Calculated properties

We ran SevenNet-l3i5 (machine-learned potential) on LaYAl2 (space group Amm2, No. 38) and found that its compression modulus is 49 GPa. We ran HSE06 on Cs2AgAuTe2 (space group P-6m2, No. 187) and found that its compression modulus is 26 GPa. When Mn2AlSi2 (space group P-3m1) is calculated with MACE-MPA-0 (machine-learned potential) (remark: not the ground state), the compression modulus is 130 GPa. We ran PET-OMAD-S (machine-learned potential) on ordered AgTe0.5S0.5 (space group Cmc21, No. 36) and found that its compression modulus is 57 GPa. We ran PBEsol on TiAg2In (space group F-43m, No. 216) and found that its compression modulus is 114 GPa. When ordered AgBr0.2I0.8 (space group I4/mmm, No. 139) is calculated with PET-MAD-S 1.6 (machine-learned potential), the compression modulus is 36 GPa. We ran MACE-MPA-0 (machine-learned potential) on Mg2Y3Hf (space group P4/mmm, No. 123) and found that its compression modulus is 46 GPa. When La3NiAl5 (space group P-62m, No. 189) is calculated with PBEsol, the compression modulus is 67 GPa. We ran PBEsol on MgBiS2Br (space group C2/m, No. 12) and found that its compression modulus is 44 GPa. In experiments on Sc (P63/mmc), the bulk modulus is 56.7 GPa (α, hcp, 300 K). When alpha-Sc is calculated with PBEsol, the compression modulus is 57 GPa. We ran PET-OMat-S (machine-learned potential) on IrNiGeSi (space group Pmn21, No. 31) and found that its compression modulus is 164 GPa. We ran PBEsol on K2VMnF6 (space group Fm-3m, No. 225) and found that its compression modulus is 74 GPa. We ran SevenNet-0 (machine-learned potential) on CuGaAl (space group F-43m, No. 216) and found that its compression modulus is 92 GPa. When Hf2TiPt9 (space group P-3m1, No. 164) is calculated with PBEsol, the compression modulus is 261 GPa. When K2AgNbO4 (space group I-4, No. 82) is calculated with PBEsol, the compression modulus is 43 GPa. When Pd8CuAu (space group Cmmm, No. 65) is calculated with EAM (force field), the compression modulus is 182 GPa. We ran PET-MAD-S 1.6 (machine-learned potential) on NbMo2Si6 (space group C222) and found that its compression modulus is 169 GPa. We ran PBEsol on Y4ScAlN6 (space group C2/m, No. 12) and found that its compression modulus is 179 GPa. When Rb2MgGeTe4 (space group I-42m) is calculated with PBEsol, the compression modulus is 18 GPa. We ran rVV10 on InGaTe2S (space group Cm, No. 8) and found that its compression modulus is 30 GPa. We ran PBEsol on AgIn2AsTe2 (space group I-4m2, No. 119) and found that its compression modulus is 48 GPa. When MnPdNi4 (space group F-43m, No. 216) is calculated with MACE-MPA-0 (machine-learned potential), the compression modulus is 164 GPa. When Sr2AlFeO6 (space group Fm-3m, No. 225) is calculated with HSE06 (remark: not the ground state), the compression modulus is 179 GPa. We ran MACE-MPA-0 (machine-learned potential) on Mg2Y3Lu (space group P4/mmm, No. 123) and found that its compression modulus is 36 GPa.